* ordered Rb2Zr0.5Ti0.5Sb2 [I222, #23]: PET-OMat-S (machine-learned potential) polycrystalline transverse sound velocity 1.253 km/s, Debye temperature (elastic) 119.3 K
* In7Te10 [R32, #155], Pb at the Te position (Pb_Te) (site 4 of 5), 1 out of 20: r2SCAN energy of substitution 1.50 eV
* Co2NiRb2S4 [Fmmm, #69]: SevenNet-l3i5 (machine-learned potential) (remark: doubtful: it relaxed to a cell whose proportions differ from the given one's by over 8%) lowest zone-centre optic mode frequency (negative when imaginary) 61.79 cm^-1
* Si2Ti2W [P4/mbm, #127], neutral Si monovacancy (V_Si), 30-atom cell, chemical potentials of the pure elements: SevenNet-0 (machine-learned potential) defect formation energy 2.50 eV